First-principles data

With HSE, we obtain for an interstitial O atom (O(i)) in GaN (charge -1, spin 1/2, about Cs symmetry, nucleus: Ga with 4 N at 1.94 to 2.01 Å and 1 O at 2.11 Å, 1.94 Å from the atom with the most spin, mean of 2 alike) (remark: this charge is never the stable one; the isotropic part lacks core polarization) a gallium-69 hyperfine parameter along the principal axis of weakest coupling of -53.1 MHz, an intermediate-magnitude principal value of the ⁶⁹Ga hyperfine tensor of -58.6 MHz and a ⁶⁹Ga principal hyperfine coupling constant (largest in magnitude) of -62.0 MHz. Calculations on a vacancy on the Ga sublattice (V(Ga)) in monoclinic Ga2O3 (charge -1, spin 1, on the Ga site with 4 O at a mean 1.84 Å, about C2h symmetry, nucleus: Ga with 6 O at 1.92 to 2.09 Å, 1.97 Å from the atom with the most spin, mean of 4 alike) with HSE (remark: the isotropic part lacks core polarization) yield a gallium-69 hyperfine parameter along the principal axis of weakest coupling of -42.8 MHz, an intermediate-magnitude principal value of the ⁶⁹Ga hyperfine tensor of -43.1 MHz and a ⁶⁹Ga principal hyperfine coupling constant (largest in magnitude) of -43.6 MHz.